1. Fm-3m LiCl(100) on P42/nmc ZrO2(001): r²SCAN+rVV10 with HSE06 band edges VBO (film − the substrate) 0.201 eV, CBO (film − the substrate) 2.40 eV
2. CaO2H2(0001) deposited on Cu2ZnSiS4(010): r²SCAN+rVV10 with HSE06 band edges VBO (film − the substrate) -0.426 eV, CBO (film − the substrate) 3.02 eV
3. CaO(100) deposited on rhombohedral Al2O3(0001): r²SCAN+rVV10 with HSE06 band edges VBO (film − the substrate) 1.95 eV, CBO (film − the substrate) -0.935 eV
4. Li2Se(110) deposited on tetragonal PbTiO3(100): r²SCAN+rVV10 with HSE06 band edges VBO (film − the substrate) 1.32 eV, CBO (film − the substrate) 2.14 eV
5. YAlO3(110) deposited on CdCl2(0001): r²SCAN+rVV10 with HSE06 band edges VBO (film − the substrate) 1.47 eV, CBO (film − the substrate) 3.96 eV
6. SrS(100) deposited on UO3(100): r²SCAN+rVV10 with HSE06 band edges VBO (film − the substrate) 1.16 eV, CBO (film − the substrate) 2.24 eV
7. SrSe(100) deposited on HgCdTe2(001) [zincblende (100)]: r²SCAN+rVV10 with HSE06 band edges VBO (film − the substrate) -0.807 eV, CBO (film − the substrate) 1.70 eV
8. K2PtCl4(001) deposited on rhombohedral Al2O3(01-12): r²SCAN+rVV10 with HSE06 band edges VBO (film − the substrate) 1.02 eV, CBO (film − the substrate) -4.10 eV
9. P41212 SiO2(101) on P63/mmc GaS(0001): r²SCAN+rVV10 with HSE06 band edges VBO (film − the substrate) -2.64 eV, CBO (film − the substrate) 2.63 eV
10. GaF3(11-20) deposited on tetragonal GeO2(100): r²SCAN+rVV10 with HSE06 band edges VBO (film − the substrate) -2.91 eV, CBO (film − the substrate) 1.10 eV
11. SnO2(100) deposited on Bi2MgO6(100): r²SCAN+rVV10 with HSE06 band edges VBO (film − the substrate) 0.0498 eV, CBO (film − the substrate) 1.83 eV
12. AlN(10-10) deposited on CaMoO4(101), fit 2: r²SCAN+rVV10 with HSE06 band edges VBO (film − the substrate) 2.00 eV, CBO (film − the substrate) 2.83 eV